DFT results

Within LDA, In$_{2}$PN in P$\bar{4}$m2 (remark: doubtful: it includes the strain energy of another functional's geometry) is found to have a mixing energy relative to InP and InN in the F$\bar{4}$3m structure of 149.5 meV/atom.